With r²SCAN, we obtain for FeCo$_{4}$Al in C2/m, no. 12 a net moment of 1.6 μB/atom.
Calculations on NaCaScCl$_{6}$ in P-31c, no. 163 with r2SCAN+rVV10 yield a bulk modulus of 25 GPa.
Calculations on K$_{3}$TlTh$_{2}$Se$_{6}$ in C2/m, no. 12 with r2SCAN+rVV10 yield a volume of 32 Å³/atom.
Calculations on Ti$_{6}$NbAl$_{5}$ in Cmmm, no. 65 with r²SCAN yield a mean Bader basin volume (Ti) of 12.8 Å³, a mean Bader basin volume (Nb) of 20.6 Å³ and a mean Bader basin volume (Al) of 19.6 Å³.
With r²SCAN, we obtain for YIn(PO4)2 in I-4m2 a hole mass (in the ab plane) of 2.3 m_e and a hole mass (along c) of 8.6 m_e.
Calculations on FeRh6Cu in P4/mmm with r²SCAN yield a site moments (Fe) of 3.38 μB and a site moments (Cu) of 0.12 μB.
Calculations on CuTe$_{2}$ in Pnnm, no. 58 with r2SCAN+rVV10 yield a resistivity times mean free path along worst axis of 17.3 ×10⁻¹⁶ Ω m².
Calculations on TaNb$_{6}$Ru in I4/mmm, no. 139 with r²SCAN yield a width of hyperbolic range of 0.00 eV and a mean interband ε2 from 800 to 2500 nm of 62.
Calculations on RbVOF$_{3}$ in Pbam, no. 55 with r2SCAN+U yield a gap slope with pressure of 2.4 meV/GPa, a calculated gap slope with log volume of -0.08 eV, a calculated least direct gap slope with log volume of -0.06 eV, a log moment slope with log volume of 0.08 and a hydrostatic bulk modulus of 31.6 GPa.
With r²SCAN, we obtain for Zr$_{4}$AuC$_{2}$S in P-6m2, no. 187 a unscreened plasma energy of free electrons of 3.18 eV, a least unscreened plasma energy over polarisations of 2.17 eV, a lowest plasmon of 17.21 eV, a plasmonic quality −ε1/ε2 at 633 nm of 0.05, a sunlight absorbed by an opaque piece of 48 % and a daylight through a 10 nm film of 38 %.
With r²SCAN, we obtain for Ba$_{2}$Ag$_{5}$CmS$_{6}$ in C2/m, no. 12 a field gradient Vzz (Ba) of 2.59 ×10²¹ V/m², a field gradient's asymmetry (Ba) of 0.06, a quadrupole coupling size (Ba) of 14.8 MHz and a highest NQR line (Ba) of 7.39 MHz.
With r²SCAN, we obtain for RbPd(SO$_{4}$)$_{2}$ in P-1, no. 2 a field gradient Vzz (Rb) of -2.21 ×10²¹ V/m², a field gradient's asymmetry (Rb) of 0.26, a quadrupole coupling size (Rb) of 7.14 MHz, a highest NQR line (Rb) of 3.61 MHz, a field gradient Vzz (S) of -4.38 ×10²¹ V/m² and a field gradient's asymmetry (S) of 0.91.
Calculations on La$_{4}$Bi$_{4}$O$_{3}$S$_{8}$F in I-42m, no. 121 with r2SCAN+rVV10 yield an electrons per atom (filled shells, F 2p) of 5.4 and a band centre from the Fermi level (filled shells, F 2p) of -7.29 eV.
Calculations on NdMn$_{4}$Al$_{8}$ in I4/mmm, no. 139 with r²SCAN yield a plasma frequency of 2.50 eV, a rms Fermi velocity of 3.46 ×10⁵ m/s, a resistivity times mean free path of 28.7 ×10⁻¹⁶ Ω m², a lowest plasma frequency of 2.31 eV, a highest plasma frequency of 2.84 eV and a resistivity times mean free path along best axis of 22.1 ×10⁻¹⁶ Ω m².
With HSE, we obtain for Rb$_{2}$CdZnP$_{2}$ in P-6m2, no. 187 a calculated least direct gap of 0.91 eV and a calculated band gap with spin-orbit coupling of 0.89 eV.
With r²SCAN, we obtain for Ca$_{2}$AgGa$_{3}$ in Fmmm, no. 69 a mean Bader basin volume (Ca) of 14.2 Å³, a mean Bader basin volume (Ag) of 27.0 Å³ and a mean Bader basin volume (Ga) of 25.3 Å³.
With r²SCAN, we obtain for Y2Cu3AgGa4 in P-4m2 a volume of 17 Å³/atom.
With r2SCAN+rVV10 shifted to the HSE06 gap, we obtain for Rb$_{3}$Hg$_{2}$Br$_{7}$ in Cmmm, no. 65 a calculated onset above band gap of 1.08 eV, an onset of direct absorption at 10 per μm of 3.65 eV, a direct absorption at 589 nm of 4.9 per μm and an efficiency of an ideal solar cell 0.5 μm thick by direct absorption of 7.3 %.
With r²SCAN, we obtain for MgAg5Al2 in I4/mmm a nearest neighbours (Ag–Ag) of 2.79 Å, a nearest neighbours (Ag–Al) of 2.79 Å and a nearest neighbours (Mg–Ag) of 2.79 Å.
Calculations on RbCdPuTe3 in Cmcm with r2SCAN+rVV10 yield a site moments (Pu) of 5.00 μB.
With r2SCAN+rVV10, we obtain for ordered KI$_{0.25}$Br$_{0.75}$ in Cmmm, no. 65 a field gradient Vzz (I) of -1.61 ×10²¹ V/m², a field gradient's asymmetry (I) of 0.90, a quadrupole coupling size (I) of 26.9 MHz and a highest NQR line (I) of 7.22 MHz.
With r2SCAN+U, we obtain for Lu$_{2}$Co(SO$_{4}$)$_{2}$(TeO$_{3}$)$_{2}$ in P-1, no. 2 an elastic constant (C44) of 34.5 GPa, an elastic constant (C55) of 29.4 GPa, an elastic constant (C66) of 34.1 GPa, an elastic constant (C14) of -16.4 GPa, an elastic constant (C15) of -7.4 GPa and an elastic constant (C16) of 4.1 GPa.
Calculations on Dy$_{2}$Rh$_{3}$Si$_{5}$ in C2/c, no. 15 with r²SCAN yield a volume of 16 Å³/atom.
Calculations on Cu6GaO8Cl in Fm-3m with r²SCAN yield an electrons per atom (filled shells, Cu 3d) of 9.2, a band centre from the valence band top (filled shells, Cu 3d) of -2.99 eV, an electrons per atom (filled shells, Ga 4s) of 0.6, a band centre from the valence band top (filled shells, Ga 4s) of -6.32 eV, an electrons per atom (filled shells, Ga 4p) of 0.7 and a band centre from the valence band top (filled shells, Ga 4p) of -4.81 eV.